First-principles data

We ran GGA-PBE on GaTiV [Cmcm, No. 63] and found that its atomic volume is 15 Å³ per atom. When Rb3InAs2 [R-3m] is calculated with r²SCAN+rVV10, the atomic volume is 42 Å³ per atom. We ran r²SCAN+rVV10 on Ag2CdS4Sn [Pmn21, No. 31] and found that its atomic volume is 24 Å³ per atom. We ran r²SCAN on B2LaOs3 [P6/mmm, No. 191] and found that its atomic volume is 14 Å³ per atom.